Calculated properties

According to r²SCAN, orthorhombic LuTaN2O in #26 has a calculated band gap of 1.9 eV.

According to MS-B86bl, monoclinic CaMgScWO6 in #8 has a D(E) averaged from about 0.2 eV below to about 0.2 eV above EF of 0.475 states/eV per atom.

At the HSE06 level, CaTiIr in P4/nmm shows a D(E) averaged from about 0.2 eV below to about 0.2 eV above EF of 0.895 states/eV per atom.

At the PBEsol level, rhombohedral Al7NAs6 in #146 shows an ε(0) of 13.

At the PBEsol level, tetragonal IrIn6 in #123 shows a lowest optical-branch frequency at the BZ center (negative for an imaginary mode) of 32.16 cm^-1.

According to r2SCAN+D3(BJ), Al5GaTe6 in Cm (remark: doubtful) has an average electron effective mass of 0.53 m₀.

According to r2SCAN+D3(BJ), rhombohedral LiMgH3 in #161 (remark: without LO-TO splitting) has a highest phonon wavenumber at q = 0 (without LO–TO splitting) of 1456 cm^-1.

At the PBEsol level, trigonal Mg2Pb2SSe3 in #156 shows an average electron effective mass of 0.65 m₀.